[PET-OMat-S (machine-learned potential)] NbIr2 (P-1, #2): cell volume per atom = 15.6 Å³/atom